optB88-vdW predicts that ScNb3Zr2 (P-62m) has a computed band gap Eg of 0.00 eV.
r2SCAN predicts that BaSrCa2Bi2O (I4mm) has a lowest q = 0 optical phonon frequency ν_opt (minus sign if imaginary) of 53.34 cm^-1.
HSE06 gives Ba2AlNbO6 (Fm-3m) (+1% uniaxial strain along [111]) a computed band gap Eg of 4.42 eV.
PBEsol gives NaS (P-1) (lattice fixed to that of NaSe) a lowest q = 0 optical phonon frequency ν_opt (minus sign if imaginary) of 86.11 cm^-1, an average electronic part of the relative permittivity of 3.876 and a directionally averaged long-wavelength refractive index of 1.969.
HSE06 predicts that BaSrLaRuO6 (R3) (remark: not the ground state) has a magnetization M of 0.30 μB/atom.
vdW-DF3-opt2 predicts that L12 ZrRh3 has an average DOS within approximately ±0.2 eV of the Fermi level of 0.904 states/eV per atom and a mean Fermi speed of 4.336 10⁵ m/s.
r2SCAN gives B2AsSb (R3m) a shear modulus (VRH average) of 106.3 GPa, a Hill Young's modulus EH of 245.5 GPa, an elastic modulus C11 of 266.6 GPa, an elastic modulus C12 of 47.60 GPa and an elastic modulus C13 of 36.17 GPa.
HSE06 predicts that Al4BP5 (R3m) has a computed band gap Eg of 1.88 eV.
r2SCAN gives Sc2Se2Te (Immm) (P = 1 GPa) a computed band gap Eg of 0.93 eV.
PBEsol gives SrCu2SiS3Se (P1) (-0.8% (001) biaxial strain) an atomic volume of 20.3 Å^3/atom.
HLE16 gives LiNa2BiCl6 (R3) an average electronic part of the relative permittivity of 2.673, a directionally averaged long-wavelength refractive index of 1.635 and a linear birefringence (e-ray index minus o-ray index) of -0.001.
PBEsol predicts that InGa3Al2Sb6 (P3m1) has a K0 of 50 GPa.
HSEsol gives CdO (R3m) a computed direct band gap of 0.934 eV. Experiment gives CdO (Fm-3m) a smallest direct gap of 2.26 eV (polycrystal, optical, degenerate n-type, annealed at 900 C, Burstein shifted, photocurrent spectroscopy).
HSE12 predicts that TiPdPtTe3Se3 (R3) (remark: doubtful: it includes the strain energy of another functional's geometry) has an energy relative to the composition-weighted average of Ti2PdTe3Se3 and PdPt2Te3Se3 in their R3 forms of 35.99 meV per atom.
HSE06 gives ZnNi2In (Pmm2) (on the lattice of ZnPt2In) a lowest q = 0 optical phonon frequency ν_opt (minus sign if imaginary) of 40.32 cm^-1.
BEEF-vdW gives tiemannite (HgSe) (biaxially strained by +2% in the (110) plane, cell otherwise fixed) a lowest q = 0 optical phonon frequency ν_opt (minus sign if imaginary) of 91.59 cm^-1.
PBEsol gives Y2AsTe (R-3m) an E_form of -1.57 eV atom⁻¹.
HISS predicts that alpha′-Ag3In (uniaxially strained by -0.5% along [111]) (remark: doubtful: the k-mesh, or the interpolation on it, may be too coarse) has an E_strained − E_unstrained of 0.185 meV per atom and a uniaxial stress (tension positive) of -0.693 GPa.
PET-OMat-S (machine-learned potential) gives HfMnAu4 (C2/m) (+1.5% shear strain between [010] and [100]) (remark: without LO-TO splitting) a maximum zone-center phonon frequency (no LO-TO splitting) of 178 cm^-1.
HSE06 gives BaCuGe2 (R-3m) (on the lattice of BaPdGe2) a mean Fermi speed of 6.217 10⁵ m/s.
r2SCAN gives ZnHOF (R3m) (started as R3m) a static relative permittivity of 6.9.
HSE06 predicts that Zr2AlC (R3m) (lattice fixed to that of Ti2AlC) has an average DOS within approximately ±0.2 eV of the Fermi level of 0.410 states/eV per atom and a mean Fermi speed of 4.221 10⁵ m/s.
HSE06 predicts that ScAl2N3 (P-6m2) (uniaxially strained by -1.5% along [1-100]) has an atomic volume of 11.0 Å^3/atom.
PBEsol gives Rb3ReO4 (I-42m) (on the lattice of Cs3ReO4) a static relative permittivity of 15.4.